According to r2SCAN meta-GGA, orthorhombic Fe2Sc3Ge3 (space group Cmcm) has a log moment slope with log volume of 1.56 and a hydrostatic bulk modulus of 100 GPa. According to r2SCAN meta-GGA, K2BaGeO4 (space group I-4) has a volume of 20 Å³ per atom. Measurements on PbBr2 (Pnma) find a refractive index of 2.53 (white light). According to r²SCAN shifted to the HSE06 gap+SOC, cotunnite-type PbBr2 has a refractive index at long wavelengths of 2.42, an electronic permittivity of 5.85, a refractive index at 589 nm of 2.59, a birefringence at long wavelengths of 0.056, a birefringence at 589 nm of 0.067 and a Abbe number of 10. According to r2SCAN meta-GGA, cubic CuNiHfMg (space group F-43m) has a states at the Fermi level per eV per atom of its element (Hf 5d) of 1.19, a states at the Fermi level per eV per atom of its element (Ni 3d) of 0.55 and a states at the Fermi level per eV per atom of its element (Cu 3d) of 0.16. According to r2SCAN meta-GGA, FeNiPt2 (space group P4/mmm) has a site moments (Fe) of 3.48 μB, a site moments (Ni) of 0.98 μB and a site moments (Pt) of 0.44 μB. According to r2SCAN meta-GGA, tetragonal Co6MoV (space group P4/mmm) has a states at the Fermi level of 0.39 per eV per atom. According to r²SCAN+rVV10, CsTlRe2O8 (space group P-3m1) has a hole mass (in the ab plane) of 2.4 m_e. At the HSE06 hybrid DFT level, monoclinic AcK2SbTe4 (space group P2/m) shows a calculated least direct gap of 1.90 eV, a calculated band gap with spin-orbit coupling of 1.49 eV and a calculated least direct gap with spin-orbit coupling of 1.69 eV. According to r²SCAN shifted to the HSE06 gap, monoclinic TiCu3CsS4 (space group P21/m) has a refractive index at 589 nm (at 8° from c) of 2.48, a refractive index at 589 nm (along b) of 2.58 and a refractive index at 589 nm (nearly perpendicular to the bc plane) of 2.85. At the r2SCAN meta-GGA level, tetragonal AlAgLa4 (space group P4/mmm) shows a magnetisation of 0.15 T and a spin polarisation at Fermi level of 4 %. According to r2SCAN meta-GGA, tetragonal RhNiCaAs2 (space group I-4m2) has an interband ε2 (3 eV) of 8.9 and an interband ε2 (5 eV) of 5.9. According to r2SCAN meta-GGA, trigonal SnTiScC (space group P-3m1) has a plasma frequency of 3.66 eV, a rms Fermi velocity of 3.94 ×10⁵ m/s, a resistivity times mean free path of 16.4 ×10⁻¹⁶ Ω m², a lowest plasma frequency of 1.87 eV, a highest plasma frequency of 4.28 eV and a resistivity times mean free path along best axis of 12.5 ×10⁻¹⁶ Ω m². According to r2SCAN meta-GGA, tetragonal Au2PdSr5 (space group I4/mcm) has a permittivity at 633 nm (ε1) of -8.3 and a permittivity at 633 nm (ε2) of 8.7. At the r²SCAN+rVV10 level, rhombohedral PaTlBr6 (space group R-3) shows an electrons per atom (filled shells, Tl 6s) of 2.0, a band centre from the valence band top (filled shells, Tl 6s) of -3.25 eV, an electrons per atom (filled shells, Tl 6p) of 0.8, an electrons per atom (filled shells, Pa 6d) of 2.6, an electrons per atom (filled shells, Pa 5f) of 1.6 and a band centre from the valence band top (filled shells, Pa 5f) of -1.21 eV. At the r2SCAN meta-GGA level, monoclinic RuTaTi4 (space group C2/m) shows a nearest neighbours (Ti–Ru) of 2.53 Å, a nearest neighbours (Ti–Ti) of 2.70 Å and a nearest neighbours (Ta–Ru) of 2.76 Å. According to r²SCAN+rVV10 shifted to the HSE06 gap, monoclinic SnHfS4 (space group C2/m) has a calculated onset above band gap of 0.96 eV, an onset of direct absorption at 10 per μm of 2.55 eV, a direct absorption at 589 nm of 4.0 per μm and an efficiency of an ideal solar cell 0.5 μm thick by direct absorption of 10.8 %.